Q: What does DFT-r2SCAN give for Co in P63/mmc, no. 194 (relaxed [0001] tensile loading at a fixed hydrostatic pressure of 8 GPa, with the pressurized crystal as the stress and strain reference) (remark: past the first instability in PBEsol)?
A: The true tensile stress σ at ε = 27.5% is 45.3 GPa, the true tensile stress σ at ε = 30% is 46.2 GPa, the true tensile stress σ at ε = 32.5% is 46.5 GPa, the true tensile stress σ at ε = 35% is 46.4 GPa, the true tensile stress σ at ε = 37.5% is 46.0 GPa and the true tensile stress σ at ε = 40% is 45.2 GPa.